orthorhombic SiS2 in Ibam, Mg_{Si}, 1 in every 12 substituted by DFT-LDA (remark: doubtful) -> total magnetization of the cell 0.252 μ_B, maximum local spin moment 0.027 μ_B
KMgCuS2 in P-1, As substituting for S, 1 in 12 by DFT (PBEsol) (remark: doubtful: it relaxed to a cell whose proportions differ from the given one's by over 8%) -> total magnetization of the cell 1 μ_B, maximum local spin moment 0.185 μ_B